Simulation summary

| Compound | Space group | System | Functional | Remark | Result |
|---|---|---|---|---|---|
| otherwise H-covered 3C-SiC(001)-2×1 | - | reaction H(g) + NH2* → NH* + H2(g) (abstraction by a radical) at a surface Si atom, a neighbouring Si bears H, 1.52 nm² cell | transition-state theory on rev-vdW-DF2//r2SCAN+rVV10 | r2SCAN+rVV10 missed its lab check on barriers | log₁₀ of the rate of crossing the barrier from the gas, per free site, in s⁻¹, at p = 1 Torr and T = 1100 °C 4.7; log₁₀ of the rate of crossing the barrier from the gas, per free site, in s⁻¹, at p = 1 Torr and T = 1350 °C 4.8; log₁₀ of the rate of crossing the barrier from the gas, per free site, in s⁻¹, at p = 1 Torr and T = 1600 °C 4.8 |
| gaseous GeMe(SiH3) | - | name: methyl(silyl)germanium | G0W0@ωB97X-D3(BJ)//ωB97X-D3(BJ) | not checked against measurements | ionisation energy of occupied level 7, counted from the highest, degenerate levels grouped 22.5 eV |
| supported Al4 cluster on low-cristobalite SiO$_{2}$(101) covered with OSiMe3 at 2.4 groups/nm² and OH at 2.4 groups/nm² | - | unreacted with the surface | rev-vdW-DF2 | the same calculation in r2SCAN+rVV10 missed its lab check; may include a change of the surface itself; an atom lies within the surface; rests on an intact structure that is metastable against reacting with the surface; the flat form isn't level | heaped or upright minus flat-lying energy difference -0.54 eV |
| beta-trisilicon tetranitride | P6$_{3}$/m, hexagonal | substitutional cadmium on the silicon site ($\mathrm{Cd_{Si}}$), charge -1, spin 1/2, about Cs symmetry, nucleus: N with 3 Si at 1.74 to 1.77 Å, 2.87 Å from the atom with the most spin, mean of 2 alike | HSE06 | - | isotropic ¹⁴N hfcc 4.43 MHz; nitrogen-14 anisotropic hyperfine parameter (A∥ − a)/2 3.75 MHz; ¹⁴N quadrupole coupling constant e²qQ/h -1.70 MHz; asymmetry parameter of the electric-field-gradient (EFG) tensor 0.06; Voronoi spin population of the atom 0.063 electrons; s contribution to the site's PAW-sphere spin magnetisation 0.002 electrons |
| BaTiO$_{3}$-based perovskite alloy with 2 Ca on the Ba sublattice and 2 Zr on the Ti sublattice per 8 formula units | - | one quasi-random cell, stress-free, space group Cm, pseudocubic axes a ≤ b ≤ c, single domain at 0 K and fixed strain | GGA-PBEsol | the same calculation in r2SCAN+rVV10 missed its lab check; the field probably drives it into or near another form; the cell is polar, so this may be a frozen ferroelectric's response; its symmetry isn't settled | secant permittivity along b between ±1 MV/cm 143; b-axis induced polarization at E = 1 MV/cm (stiffer bias polarity) 4.87 μC/cm2; energy storage density at 1 MV/cm along b, in the stiffer direction 2.32 J/cm³; electric-field-induced polarisation under 1 MV/cm in the more polarisable sense of the b axis 20.29 μC/cm2; stored energy density at 1 MV/cm along the b axis for the softer field polarity 11.00 J/cm³ |
| gas-phase dissociative electron attachment e⁻ + AsH(NEt2)2 → AsH(NEt2) + NEt2⁻ | - | - | B2GP-PLYP-D3(BJ)//ωB97X-D3(BJ) | not checked against measurements | thermochemical threshold E$_{th}$(0 K) 1.56 eV |
| zinc-blende GaP | F-43m | Sn on P's site, net spin 1 μB at charge 0 and 0 μB at charge -1 | HSE06 | such values missed their lab check | emission bandwidth at 0 K for electron capture by a center of charge 0 0.20 eV; full width at half maximum of the emission band at 0 K for hole capture at charge -1 0.15 eV |
| bilayer of GaSe-type In2SeTe (Se-In-In-Te from the bottom) on GaSe-type In2SeTe (Te-In-In-Se from the bottom) sliding from AbbA BaaB to AbbA CbbC stacking | - | sites lettered from the bottom, anions in capitals | optB86b-vdW | not checked against measurements | a (fixed at the monolayer value) 4.169 angstrom |
| Mo(110) surface with a 1/2 ML (2×1) oxygen overlayer in threefold sites | - | C atom (bonded to 3 H and C; C-C 1.53 Å; one of 3 alike) of intact adsorbed Hf(NEtMe)4, coverage 0.55 per nm² | PBEsol ΔSCF on r2SCAN+rVV10 geometries | its lab check passed, but had no case like this; at best metastable, as a reacted form is lower | C 1s core-level binding energy (CLBE, Fermi-level reference, aligned to one measured peak) 284.59 eV |
| AlN(0001) with three OH and one H$_{2}$O per four outermost Al atoms, one on each | - | Cl atom (bonded to Si; accepting an H bond from O; one of 2 alike) of intact adsorbed SiCl4, coverage 1.00 per nm² | PBEsol ΔSCF on r2SCAN+rVV10 geometries | its lab check passed, but had no case like this; the slab has an unscreened polarization field; the surface is metastable, as it has a lower form; partly dissociated, with a bond stretched by over 18%; the slab's own field lowers the top's lines by roughly 0.55 eV against the substrate's; a bond of the surface opens | Cl 2p3/2 core-level binding energy (CLBE, from the surface's pre-adsorption vacuum level, aligned to one measured peak) 204.20 eV |
| a shorted capacitor of wurtzite Zn0.67Mg0.33O (0001) between Ni-ended NiAl(001) electrodes | - | 8 cation planes thick, ordered alloy with zigzag chains of the rarer cation, CsCl-type NiAl strained to fit the film, abrupt single-domain model, at the interface that the polarization points toward | r2SCAN+rVV10 | not checked against measurements | density of atomic contacts across the interface between film-side Zn and electrode-side Ni 22.0 per nm²; minimum distance between Zn in the film and Ni in the electrode 2.47 angstrom; mean interfacial bond length between film Zn and electrode Ni 2.63 angstrom; density of atomic contacts across the interface between film-side Mg and electrode-side Ni 9.8 per nm²; minimum distance between Mg in the film and Ni in the electrode 2.71 angstrom; mean interfacial bond length between film Mg and electrode Ni 2.83 angstrom |
| GaN(10$\bar{1}$0) with all top-layer Ga and N atoms singly terminated by OH and H, respectively | - | etch step *Ga + *NH2 + HBr(g) → *Ga-Br + NH3(g) (HBr turning NH2 into NH3; once the site has reacted with 1 HBr), 0.99 nm² cell | HSE06-D3(BJ)//r2SCAN+rVV10 | other bonds change too | calculated HOMO–LUMO gap of the thin slab after the step (including surface states, any gaseous product removed) 2.39 eV; highest occupied energy level of the slab relative to vacuum after the reaction step and removal of any gaseous product -7.33 eV; vacuum-aligned lowest unoccupied level of the product slab, free of gaseous products -4.93 eV |
| gas-phase reaction AlMeCl2(OH2) → AlMeCl2 + H2O | - | - | a collision-limit estimate on CCSD(T)//PBE0-D3(BJ) | not checked against measurements | log10(k∞,max/s⁻¹) at 200 °C 7.0; log10(k∞,max/s⁻¹) at 300 °C 8.8; log10(k∞,max/s⁻¹) at 400 °C 10.0 |
| Si dangling bond with one O and two C back-bonds close to the interface between a SiO$_{2}$ overlayer and 3C-SiC(001) | - | 0.8 Å into the 3C-SiC from interface 2 | HISS | one site in one model; the same calculation in HSE06 failed its lab check | defect effective U parameter centered on charge state 0 1.34 eV |
| cubic cobalt monoaluminide (CoAl) | Pm$\bar{3}$m, cubic | randomly distributed O interstitials, 2.8 per 100 lattice sites, begun with parallel moments, atoms at rest, averaged over directions, two spin channels in parallel | PBEsol + Kubo-Greenwood | not checked against measurements; spin mixing could raise it; the interstitials may not be on their most stable site; another site could change it twofold or more | residual resistivity ρ$_{0}$ 98.4 μΩ cm; residual resistivity per unit defect concentration 35 μΩ cm per % of sites |
| rhombohedral lanthanum aluminium oxide | R$\bar{3}$c, rhombohedral | interstitial gold ($\mathrm{Au_{i}}$), with the pure elements as reservoirs | rev-vdW-DF2 with HSE06 band edges | a lower state may be missing; not checked against measurements | ΔH$_{f}$ (E$_{F}$ = E$_{VBM}$ + E$_{g}$/2) 9.27 eV; favoured charge state with the Fermi energy at the middle of the band gap 1 e |
| C-type yttrium sesquioxide | - | substitutional aluminum on the yttrium site ($\mathrm{Al_{Y}}$), on the Y site with 6 O neighbours at a mean 2.28 Å, net spin 1 μB at charge +1 and 0 μB at charge 0 | r²SCAN | such energies were too low in their lab check | vertical emission energy for radiative electron capture at charge state +1 3.45 eV |
| a free-standing (110) film of 8 cation layers cut from cubic (fluorite, Fm-3m) CeO2 | - | with 2 HCl taken up on each face per 42 Å² cell | r2SCAN+rVV10 | not checked against measurements; sensitive to the arrangement of H | mean bond length in cation plane 7 from the higher-E$_{vac}$ surface 2.350 angstrom; mean bond length in cation plane 8 from the higher-E$_{vac}$ surface 2.351 angstrom |
| cubic elemental iron (Fe) | Im$\bar{3}$m, cubic | in shear on (110) along [001], other stresses relaxed | r²SCAN | the same calculation in PBEsol missed its lab check; functionals differ widely for this metal; in PBEsol an instability sets in before the peak | ideal shear strength (ISS) taken as the first peak in true stress 15.0 GPa |
| amorphous In-Ga-Zn oxide (In:Ga:Zn = 2:3:1) | - | O atom (bonded to 1 In and 2 Ga; 3.18 Å from the defect) at an O vacancy holding one H (charge -1; as H on metal; the missing O was bonded to 2 In, 1 Ga and 1 Zn; nearest metals In at 2.1 Å, Zn at 2.1 Å, Ga at 2.3 Å, In at 2.9 Å and Ga at 3.4 Å) | r²SCAN | such values missed their lab check; a learned potential made the glass; it may ionize in a larger cell; metals trap two of the electrons, and in HSE06 such forms are almost never as stable as charge +1 | ¹⁷O C_Q 5.86 MHz; EFG tensor asymmetry 0.40 |
| the aqueous cleavage of the Si-O bond of Si(CF3)(OH)2-OSiH3 (a cluster model of a low-k film or a silane's monolayer) by HF | - | 3 further explicit waters, etchant at 1 mol/L, associative path | ωB97M-V/SMD//B3LYP-D4 | this method missed its lab check | relative electronic energy of the pre-reactive complex (separated reactants set to zero) -39.2 kJ/mol; E$_{el}$(TS1) − E$_{el}$(separated reactants) for Si–F bond formation with 2 H transfers -30.1 kJ/mol; electronic energy of the first intermediate (adduct) relative to the separated reactants -67.1 kJ/mol; relative electronic energy of TS2 (H transfer, separated reactants as zero) -42.3 kJ/mol; electronic energy of the addition intermediate Int2 relative to the separated-reactant asymptote -40.7 kJ/mol; electronic energy ΔE of the third TS (rupture of the Si–O bond) measured from the isolated reactants -41.5 kJ/mol |
| gaseous MgH2 | - | name: magnesium dihydride | binary-encounter-Bethe (BEB) theory on Hartree-Fock orbitals with an ωB97M-V threshold | this method missed its lab check | maximum total electron-impact ionization cross section 4.40 Å² |
| In-Ga-O in the amorphous phase (In:Ga at. ratio 1:5) | - | H atom (neighbours Ga at 1.58 Å (which has 3 O), Ga at 1.75 Å (3 O); nearest O at 2.37 and 2.58 Å) at an O vacancy holding one H (charge +1; as H on metal; the missing O was bonded to 3 Ga; nearest metals Ga at 1.5 Å, Ga at 1.9 Å, Ga at 3.4 Å, Ga at 3.6 Å and Ga at 3.6 Å) | r²SCAN | such values missed their lab check, which had only other elements; a learned potential made the glass; includes a lasting rearrangement of the glass | ²H quadrupole coupling C_Q (eQV_zz/h) 0.097 MHz; EFG tensor asymmetry 0.20 |
| amorphous In-Zn oxide (In:Zn = 2:1) | - | In atom (bonded to 5 O at 2.09 to 2.25 Å), defect-free, quenched sample 6 | r2SCAN with semicore states | such values missed their lab check, which had only other elements; a learned potential made the glass | C_Q(¹¹⁵In) -230 MHz |